{"formula": "a free-standing (010) film of 6 cation layers cut from polar orthorhombic (Pca21) Hf0.5Zr0.5O2", "case": "polar axis c, Hf and Zr in alternate planes, 2×1 cell, bare, doped with 2 Y for Hf and 1 O vacancy per 53 Å² cell, dopants in the middle layers", "xc": "LDA on r2SCAN+rVV10 geometries", "remark": "not checked against measurements; includes a rearrangement of a face", "E_sol (from bixbyite Y2O3, releasing m-HfO2) [eV per Y]": -0.198, "magnitude of the doping-induced change in the vacuum-level step [eV]": 0.10}
{"formula": "freestanding (-111)-oriented monoclinic ZrO2 (P21/c) thin film with a thickness of 6 cation layers", "case": "bare, doped with 1 Y for Zr and 1 interstitial H per 44 Å² cell, dopants in the outermost cation layer", "xc": "r2SCAN on r2SCAN+rVV10 geometries", "remark": "not checked against measurements", "E_sol relative to bixbyite Y2O3 and H2O (taken up) and monoclinic ZrO2 (given off) [eV per Y]": -1.506, "dopant-induced shift in the vacuum-level step ΔE_vac (dopant side minus far side) [eV]": -0.84}